compound	symmetry	functional	remark	result
C14H12O4	P-1	r²SCAN+rVV10 shifted to the HSE06 gap	-	static index of refraction (electronic only) 1.83; electronic part of the relative permittivity (εel) 3.34; refractive index at 589 nm 1.90; Δn(λ → ∞) 0.472; Δn(589 nm) 0.580; Abbe number 13
C17H12BrFN2O2	P-1	r²SCAN+rVV10 shifted to the HSE06 gap	-	static index of refraction (electronic only) 1.86; electronic part of the relative permittivity (εel) 3.48; refractive index at 589 nm 1.98; Δn(λ → ∞) 0.387; Δn(589 nm) 0.569; Abbe number 6.9
Fr2KBiF6	Fm-3m	r²SCAN shifted to the HSE06 gap	-	static index of refraction (electronic only) 1.59; electronic part of the relative permittivity (εel) 2.53; refractive index at 589 nm 1.61; Abbe number 50; direct absorption onset at α = 1 μm⁻¹ 6.43 eV; calculated energy difference ΔE (absorption onset minus band gap) 0.20 eV
K7NbP4	Pmn21	r²SCAN+rVV10 shifted to the HSE06 gap	-	static index of refraction (electronic only) 2.42; electronic part of the relative permittivity (εel) 5.88; refractive index at 589 nm 3.15; Δn(λ → ∞) 0.042; Δn(589 nm) 0.097; direct absorption onset at α = 1 μm⁻¹ 2.16 eV
Cs3Er(PO4)2	P-3m1	r²SCAN shifted to the HSE06 gap	-	static index of refraction (electronic only) 1.68; electronic part of the relative permittivity (εel) 2.82; refractive index at 589 nm 1.69; Δn(λ → ∞) 0.026; Δn(589 nm) 0.028; Abbe number 64
C23H14Br2O	P-1	r²SCAN+rVV10 shifted to the HSE06 gap	-	static index of refraction (electronic only) 1.91; electronic part of the relative permittivity (εel) 3.64; refractive index at 589 nm 2.00; Δn(λ → ∞) 0.377; Δn(589 nm) 0.467; Abbe number 12
Pb2SmAl3O8	Pn-3m	r²SCAN shifted to the HSE06 gap	4f levels left out	static index of refraction (electronic only) 1.90; electronic part of the relative permittivity (εel) 3.60; refractive index at 589 nm 1.94; Abbe number 28; direct absorption onset at α = 1 μm⁻¹ 4.45 eV; calculated energy difference ΔE (absorption onset minus band gap) 0.38 eV
AgHgCl4	P21/c	r²SCAN+rVV10 shifted to the HSE06 gap	-	static index of refraction (electronic only) 2.28; electronic part of the relative permittivity (εel) 5.22; refractive index at 589 nm 1.84; Δn(λ → ∞) 0.697; Δn(589 nm) 0.837; direct absorption onset at α = 1 μm⁻¹ 1.52 eV
CdZn4Se5	I-4m2	r²SCAN shifted to the HSE06 gap	-	static index of refraction (electronic only) 2.47; electronic part of the relative permittivity (εel) 6.12; refractive index at 589 nm 2.74; Δn(λ → ∞) 0.010; Δn(589 nm) 0.033; direct absorption onset at α = 1 μm⁻¹ 2.16 eV
V2(OH)2BrCl	P3m1	r²SCAN+U+rVV10 shifted to the HSE06 gap	-	static index of refraction (electronic only) 1.89; electronic part of the relative permittivity (εel) 3.58; refractive index at 589 nm 1.93; Δn(λ → ∞) 0.005; Δn(589 nm) 0.004; Abbe number 34
TlZn3GaO6	R3m	r²SCAN shifted to the HSE06 gap	-	static index of refraction (electronic only) 2.05; electronic part of the relative permittivity (εel) 4.20; refractive index at 589 nm 2.21; Δn(λ → ∞) 0.009; Δn(589 nm) 0.025; direct absorption onset at α = 1 μm⁻¹ 2.24 eV
MgIn2Se4 (magnesium indium selenide)	P-42m	r²SCAN+rVV10 shifted to the HSE06 gap	-	static index of refraction (electronic only) 2.46; electronic part of the relative permittivity (εel) 6.07; refractive index at 589 nm 2.76; Δn(λ → ∞) 0.031; Δn(589 nm) 0.033; direct absorption onset at α = 1 μm⁻¹ 2.11 eV
K3Ce2NpN6	C2/m	r²SCAN shifted to the HSE06 gap	-	static index of refraction (electronic only) 2.50; electronic part of the relative permittivity (εel) 6.27; refractive index at 589 nm 2.72; Δn(λ → ∞) 0.519; Δn(589 nm) 0.676; direct absorption onset at α = 1 μm⁻¹ 2.78 eV
RbKLi2Te2	P4mm	r²SCAN+rVV10 shifted to the HSE06 gap	-	static index of refraction (electronic only) 2.10; electronic part of the relative permittivity (εel) 4.41; refractive index at 589 nm 2.22; Δn(λ → ∞) 0.001; Δn(589 nm) 0.003; Abbe number 12
LiCSO3F3	P21/c	r²SCAN+rVV10 shifted to the HSE06 gap	-	static index of refraction (electronic only) 1.47; electronic part of the relative permittivity (εel) 2.16; refractive index at 589 nm 1.48; Δn(λ → ∞) 0.038; Δn(589 nm) 0.039; Abbe number 86
K3Tl2US6	P-1	r²SCAN+rVV10 shifted to the HSE06 gap	-	static index of refraction (electronic only) 3.07; electronic part of the relative permittivity (εel) 9.43; refractive index at 589 nm 2.42; Δn(λ → ∞) 1.045; Δn(589 nm) 0.256; direct absorption onset at α = 1 μm⁻¹ 0.76 eV
C19H16FeOS	P1	r²SCAN+rVV10 shifted to the HSE06 gap	-	static index of refraction (electronic only) 1.85; electronic part of the relative permittivity (εel) 3.43; refractive index at 589 nm 1.90; Δn(λ → ∞) 0.277; Δn(589 nm) 0.324; Abbe number 24
Cs2AmO4	I4/mmm	r²SCAN shifted to the HSE06 gap	-	static index of refraction (electronic only) 2.16; electronic part of the relative permittivity (εel) 4.66; refractive index at 589 nm 2.59; Δn(λ → ∞) 0.320; Δn(589 nm) 1.368; direct absorption onset at α = 1 μm⁻¹ 1.87 eV
C12H13N5O2S	P-1	r²SCAN+rVV10 shifted to the HSE06 gap	-	static index of refraction (electronic only) 1.80; electronic part of the relative permittivity (εel) 3.23; refractive index at 589 nm 1.85; Δn(λ → ∞) 0.457; Δn(589 nm) 0.530; Abbe number 18
SrMoF5	C2/c	r²SCAN+U shifted to the HSE06 gap	-	static index of refraction (electronic only) 1.50; electronic part of the relative permittivity (εel) 2.25; refractive index at 589 nm 1.51; Δn(λ → ∞) 0.027; Δn(589 nm) 0.027; Abbe number 57
La2ZrTe5	Pnma	r²SCAN+rVV10 shifted to the HSE06 gap	-	static index of refraction (electronic only) 3.50; electronic part of the relative permittivity (εel) 12.3; refractive index at 589 nm 4.09; Δn(λ → ∞) 0.202; Δn(589 nm) 0.526; direct absorption onset at α = 1 μm⁻¹ 1.22 eV
Gd2Te3 (gadolinium(III) telluride)	Pnma	r²SCAN+rVV10 shifted to the HSE06 gap	-	static index of refraction (electronic only) 3.36; electronic part of the relative permittivity (εel) 11.3; refractive index at 589 nm 3.69; Δn(λ → ∞) 0.087; Δn(589 nm) 0.257; direct absorption onset at α = 1 μm⁻¹ 1.09 eV
Cs2MgBr4	I4/mmm	r²SCAN+rVV10 shifted to the HSE06 gap	-	static index of refraction (electronic only) 1.74; electronic part of the relative permittivity (εel) 3.02; refractive index at 589 nm 1.77; Δn(λ → ∞) 0.005; Δn(589 nm) 0.006; Abbe number 36
LiCuMn2O6	Cm	r²SCAN+U shifted to the HSE06 gap	-	static index of refraction (electronic only) 2.33; electronic part of the relative permittivity (εel) 5.45; refractive index at 589 nm 2.71; Δn(λ → ∞) 0.632; Δn(589 nm) 1.005; direct absorption onset at α = 1 μm⁻¹ 2.14 eV